Computed values

| Formula | System | Functional | Remark | Axial ⁹¹Zr hyperfine coupling b (A∥ = a + 2b) [MHz] |
|---|---|---|---|---|
| baddeleyite (zirconium dioxide) | complex of a calcium substitutional on zirconium and a fluorine substitutional on oxygen, charge 0, spin 1/2, on the O site with 3 Zr at a mean 2.09 Å, about C1 symmetry, nucleus: Zr with 7 O at 2.04 to 2.35 Å, 2.06 Å from the atom with the most spin | r²SCAN on HSE06 geometries | this charge is never the stable one; the isotropic part lacks core polarization; in a test radical the isotropic part was over 25% off the all-electron value | -1.13 |